We ran rVV10 on an atomically thin sheet of MnGeCl4 (C2/m, monoclinic) (2-layer-thick film) and found that its E_vac − E_CBM is 4.59 eV. When the (110) surface of SrO2 (Immm) (9.1 Å film) is calculated with GW (G0W0 from r2SCAN) (remark: doubtful), the calculated lowest direct band-gap energy E_dir is 5.747 eV. When a neutral C vacancy (site 1 of 5) in Nb2Si3C5 (P3m1) (40-atom cell) is calculated with r2SCAN+rVV10, the density of electronic states g(E) within roughly 0.4 eV on either side of the Fermi level is 0.305 states/eV per atom. We ran r2SCAN on the (0001) surface plane of Ga8Pd6Mg (R-3, rhombohedral) (10.3 Å thick film) (remark: doubtful) and found that its density of electronic states g(E) within roughly 0.2 eV on either side of the Fermi level is 0.293 states/eV per atom. When Sn5Te6 (C2/m, monoclinic) is calculated with r2SCAN, the density of electronic states g(E) within roughly 0.4 eV on either side of the Fermi level is 0.469 states/eV per atom. When a slab model of the (100) surface of Pd2SrSb2 (thickness ≈ 14 Å, Ni substituted for the outermost Pd) is calculated with r2SCAN, the density of electronic states g(E) within roughly 0.2 eV on either side of the Fermi level is 0.478 states/eV per atom. We ran HSE06 on In2Al2PSb2As (Cmm2) and found that its average distance d_avg from Sb to the 4 nearest atoms is 2.708 Å. When Mo on the Ga site in Ga2S2Te (I41md, tetragonal) (substitution level 1/16) is calculated with HSE06, the a-axis lattice constant is 7.185 Å, the lattice parameter c is 10.32 Å and the change in cell volume per atom is 1.044 %.